Simulation summary

According to r2SCAN meta-GGA, RhCu₃ [No. 47] has a density of states within about 0.2 eV of the Fermi energy of 0.850 states/eV per atom, an average band velocity magnitude at E_F of 3.420 10⁵ m/s, a direction-averaged ω_p of 5.857 eV and a product of resistivity and electron mean free path, averaged over directions of 7.120 10⁻¹⁶ Ω m².
According to DFT (PBEsol), CaNiSiGe2 [I4mm] (on the lattice of CaPtSiGe2) has a density of states within about 0.2 eV of the Fermi energy of 0.378 states/eV per atom, a direction-averaged ω_p of 4.938 eV, an ab-plane unscreened plasma frequency of 5.237 eV, a Drude plasma energy ħω_p along the c axis of 4.275 eV, a product of resistivity and electron mean free path, averaged over directions of 14.84 10⁻¹⁶ Ω m² and a ρλ figure of merit for basal-plane transport of 13.58 10⁻¹⁶ Ω m².
According to optB88-vdW, CaInAuAl [No. 36] has a density of states within about 0.2 eV of the Fermi energy of 0.342 states/eV per atom.
At the r2SCAN meta-GGA level, Ba₂Zn₂As₂O [No. 139] shows a density of states within about 0.2 eV of the Fermi energy of 0.190 states/eV per atom, a Voigt–Reuss–Hill shear modulus of 20.71 GPa, an aggregate Young's modulus Y (VRH) of 53.13 GPa, a second-order elastic constant C11 of 83.15 GPa, a second-order elastic constant C12 of 60.44 GPa and a second-order elastic constant C13 of 14.43 GPa.
At the r2SCAN meta-GGA level, CrO [P42/mmc] (remark: not the ground state) shows a density of states within about 0.2 eV of the Fermi energy of 0.267 states/eV per atom, an average band velocity magnitude at E_F of 4.964 10⁵ m/s, an electron spin polarization in an energy window around E_F of -32.52 % and a max. atomic spin moment m_s of 2.806 μ_B.
According to WC, Au₂CrO₂ [No. 164] (-1% biaxial strain in the (0001) plane) (remark: doubtful) has a density of states within about 0.2 eV of the Fermi energy of 0.497 states/eV per atom.
At the r2SCAN meta-GGA level, LuZr₄ [No. 87] (on the lattice of ScZr4) shows a density of states within about 0.2 eV of the Fermi energy of 1.401 states/eV per atom, a direction-averaged ω_p of 4.803 eV, an ab-plane unscreened plasma frequency of 4.792 eV, a product of resistivity and electron mean free path, averaged over directions of 8.503 10⁻¹⁶ Ω m² and a ρλ figure of merit for basal-plane transport of 8.725 10⁻¹⁶ Ω m².
According to HSE06 hybrid DFT, AuCu₃ [No. 25] has a density of states within about 0.2 eV of the Fermi energy of 0.210 states/eV per atom and an average band velocity magnitude at E_F of 11.59 10⁵ m/s.